Computed values

1. TaSnSSe$_{3}$ (P3m1): HSE06 (remark: doubtful: it includes the strain energy of another functional's geometry) energy of formation -0.6 eV/atom
2. SrInN (P4/nmm): LDA energy of formation -0.9 eV/atom
3. lanthanum gold zinc arsenide LaAuZnAs$_{2}$ (P3m1): PBEsol energy of formation -0.7 eV/atom
4. MgZn$_{3}$S$_{2}$Se$_{2}$ (Pmm2): LDA energy of formation -0.9 eV/atom
5. copper niobium selenide Cu$_{3}$NbSe$_{4}$ (I-42m): BLYP (remark: doubtful: it includes the strain energy of another functional's geometry) energy of formation -0.4 eV/atom
6. Zr3PtNiZnAl3 (P-6): r2SCAN energy of formation -0.8 eV/atom
7. BaNbSb$_{2}$O$_{8}$ (P-3m1): MACE-MPA-0 (machine-learned potential) energy of formation -2.0 eV/atom
8. indium gallium aluminum nitride InGa$_{4}$Al$_{2}$N$_{7}$ (R3m): PET-OMAD-S (machine-learned potential) energy of formation -0.7 eV/atom
9. indium aluminum antimonide In$_{2}$AlSb$_{3}$ (C2/m): PBEsol energy of formation 0.0 eV/atom
10. BaSrSeTe (R3m): PET-MAD-S 1.6 (machine-learned potential) energy of formation -2.2 eV/atom
11. Pd$_{6}$Te$_{5}$S (R32): r2SCAN energy of formation -0.3 eV/atom
12. SnGeAs2 (I-42d): PBEsol energy of formation 0.1 eV/atom
13. In$_{3}$BAs$_{4}$ (Amm2): HSE06 (remark: doubtful: it includes the strain energy of another functional's geometry) energy of formation 0.0 eV/atom
14. K2TcFCl5 (I4mm): SevenNet-0 (machine-learned potential) energy of formation -1.6 eV/atom
15. barium strontium calcium telluride BaSrCa$_{2}$Te$_{8}$ (P422): r2SCAN energy of formation -1.3 eV/atom
16. cerium nickel aluminum silicide CeNiAlSi$_{3}$ (Cmcm): MS1 (remark: doubtful: it includes the strain energy of another functional's geometry) energy of formation -0.4 eV/atom
17. ZnN$_{4}$H$_{8}$Cl$_{2}$ (C2/m): PBEsol energy of formation -0.5 eV/atom
18. B$_{4}$P$_{3}$As (Amm2): LDA energy of formation -0.4 eV/atom
19. hafnium niobium carbide HfNb$_{4}$C$_{5}$ (R-3m): PBEsol energy of formation -0.7 eV/atom
20. Sr4CuAuSb2 (P4/mmm): PBEsol energy of formation -0.7 eV/atom
21. Cs$_{2}$CdGeO$_{4}$ (I-4): PBEsol energy of formation -1.6 eV/atom
22. MgCd2Hg2Te5 (Cm): PBEsol energy of formation -0.4 eV/atom
23. Ag-Al-Sn compound Ag$_{12}$Al$_{5}$Sn (P-62m): LDA (remark: doubtful: it includes the strain energy of another functional's geometry) energy of formation -0.1 eV/atom
24. titanium iridium germanide TiIrGe (P-6m2): HSE06 energy of formation -0.8 eV/atom
25. calcium zirconium titanium oxide Ca$_{3}$ZrTi$_{2}$O$_{9}$ (P-3m1): HSE06 (remark: doubtful: it includes the strain energy of another functional's geometry) energy of formation -3.3 eV/atom
26. C$_{10}$H$_{6}$Br$_{2}$AuI$_{4}$N$_{2}$ (P-1): r2SCAN (remark: doubtful: it includes the strain energy of another functional's geometry) energy of formation 0.0 eV/atom
27. Ba$_{4}$CuAgAu$_{2}$O$_{8}$ (I4/mmm): PBEsol energy of formation -1.6 eV/atom
28. CaNb2In4 (I4/mmm): PET-OMat-S (machine-learned potential) energy of formation -0.1 eV/atom
29. CdPb$_{4}$S$_{3}$Se$_{2}$ (I4/mmm): HSE06 energy of formation -0.6 eV/atom
30. W-Cu-Al compound WCu$_{6}$Al$_{5}$ (Cmmm): HSE06 energy of formation -0.1 eV/atom
31. Li$_{2}$AgAsSeS$_{3}$ (Cm): mBEEF (remark: doubtful: it includes the strain energy of another functional's geometry) energy of formation -0.7 eV/atom
32. Ta-Co-Au compound TaCo$_{4}$Au (F-43m), spins ferromagnetic: HSE06 (remark: doubtful: it includes the strain energy of another functional's geometry) energy of formation 0.0 eV/atom